DFT results

According to PBEsol, the (11-20) surface of rhombohedral Sr-Mg-Pd-Ag compound SrMgPdAg (R3m) (4.6 Å slab) (remark: doubtful) has a WF of 3.54 eV.
According to PBEsol, hexagonal V-Cu compound VCu2 (P6/mmm) has a V/N of 11.8 Å3/atom.
According to HSE06, cubic Mg-Fe-Rh-Pt compound MgFeRhPt (F-43m) has a near-Fermi-level density of states (DOS, window half-width ≈ 0.2 eV) of 0.320 states/eV per atom, a near-EF spin polarization of -9.36 % and a maximum local spin moment of 3.784 μB.
According to HISS, a Pb substitutional on Ba in orthorhombic barium zirconium oxide (BaZrO3) (Imma) (site fraction 1/8) has a calculated maximum gap around the Fermi energy of 5.638 eV and a calculated E_LUMO − E_HOMO of 5.638 eV. In the lab, undoped BaZrO3 (cubic perovskite, Pm-3m) shows a band gap of 5.3 eV.
According to HSE06, a Sb substitutional on Hf (next to 6 S) in a sheet of Hf2TiS5Se (16.7% Sb substitution) has a maximum local spin moment of 0.135 μB.
At the r2SCAN level, KCu2TaSe4 (Pm) shows a calculated maximum gap around the Fermi energy of 1.884 eV and a calculated E_LUMO − E_HOMO of 1.884 eV.
At the HSE06+D3(BJ) level, monoclinic SbSeCl (P21/m) shows an effective mass of electrons of 0.31 m₀.
According to PET-OMat-S (machine-learned potential), a Cd substitutional on Zn (site 5 of 5) in trigonal ordered Mg0.375Zn0.625S0.875Se0.125 (P3m1) (site fraction 1/15) has a substitution energy of 0.33 eV.
At the AM05 level, a Cr substitutional on Cu in L21 TiCu2Al (site fraction 1/16) (remark: doubtful: it includes the strain energy of another functional's geometry) shows a substitution energy of 0.65 eV.
According to HSE06, monoclinic Mn-Pt compound MnPt5 (C2/m) (remark: not the ground state; doubtful) has a formation energy per atom of -0.38 eV per atom.
According to r²SCAN+SOC, TiPd2Sb (P4/mmm) has a near-Fermi-level density of states (DOS, window half-width ≈ 0.4 eV) of 0.672 states/eV per atom.
According to PBEsol, the (010) surface of orthorhombic ReFeP (rhenium iron phosphide) (Pnma) (3.7 Å slab) has a WF of 3.91 eV.
At the PBEsol+D3(BJ) level, a Br substitutional on I in a sheet of CaTlTeI (site fraction 1/9) (remark: doubtful) shows a valence band maximum below the vacuum level of 6.00 eV.
According to HSE06, CaCr2HfO6 (R3) has a calculated maximum gap around the Fermi energy of 4.489 eV, a calculated E_LUMO − E_HOMO of 4.489 eV and a maximum local spin moment of 2.579 μB.
According to PBEsol, the (100) surface of tetragonal UGeTe (I4/mmm) (8.1 Å slab) has an average nearest-neighbor distance ⟨dNN⟩ of 2.885 Å, a slab thickness between the outermost nuclei of 6.795 Å and a minimum nearest-neighbour distance of 2.681 Å.
At the r2SCAN level, the (010) surface of Ca2NiCuSn4 (Amm2) (6.5 Å film) shows an average nearest-neighbor distance ⟨dNN⟩ of 2.685 Å, a slab thickness between the outermost nuclei of 5.329 Å and a minimum nearest-neighbour distance of 2.441 Å.
According to PBEsol, a (100) film of LuAu3 (about 7 Å thick, with Pd for the outermost Au) has an average nearest-neighbor distance ⟨dNN⟩ of 2.825 Å, a thickness d from the bottommost to the topmost atom of 4.752 Å and a nearest-neighbor distance between a substituted site and the rest of the film of 2.796 Å.
According to OFR2, hexagonal Sc6Sb2P (P-62m) has a near-Fermi-level density of states (DOS, window half-width ≈ 0.4 eV) of 1.119 states/eV per atom.
According to HSE06, the (0001) surface of Ti4Ir3 (P63/m) (11.0 Å film) has a near-Fermi-level density of states (DOS, window half-width ≈ 0.2 eV) of 0.544 states/eV per atom.
According to HSE06, a (001) slab of Ca-In-Ir-Sn compound CaIn2Ir4Sn4 (~14 Å thick, indexed on the ordered crystal's axes, outermost Sn replaced by Ga) has a WF of 4.39 eV.
At the LDA level, the (100) surface of orthorhombic HfRhSi (hafnium rhodium silicide) (Pnma) (12.9 Å slab) (remark: doubtful: it includes the strain energy of another functional's geometry) shows a surface formation energy of 2.83 J m⁻².
At the PBEsol level, orthorhombic SrAu2SnSe4 (strontium gold tin selenide) (I222) shows a V/N of 27.0 Å3/atom.
According to HSE06, the (110) surface of tetragonal Nb-Mo compound Nb5Mo3 (P4/mmm) (11.3 Å slab) has a near-Fermi-level density of states (DOS, window half-width ≈ 0.2 eV) of 0.708 states/eV per atom.
According to OFR2, a Pb substitutional on Ga (14-fold site) in cubic Y-Ru-Ga compound YRuGa3 (Pm-3m) (site fraction 1/18) has a near-Fermi-level density of states (DOS, window half-width ≈ 0.4 eV) of 0.400 states/eV per atom.